* body-centered cubic tungsten: the Boltzmann equation for a metal (on r²SCAN's electron-phonon coupling, with PBEsol's spin-orbit correction) mean free path of electrons at 300 K in r2SCAN, with any correction for spin-orbit coupling 22.0 nm, phonon-limited resistivity at 300 K in r2SCAN, with any correction for spin-orbit coupling 5.19 μΩ cm, resistivity at 300 K of a square wire 8 nm wide in r2SCAN, with any correction for spin-orbit coupling 19.9 μΩ cm, Drude lifetime of the electrons at 300 K 20.6 fs, ratio of the highest to the lowest resistivity by direction in r2SCAN, with any correction for spin-orbit coupling 1.00, phonon-limited resistivity at 300 K along the best direction in r2SCAN, with any correction for spin-orbit coupling 5.19 μΩ cm
* LuCo<sub>3</sub>Be<sub>2</sub> in P6/mmm: r2SCAN bulk modulus 140 GPa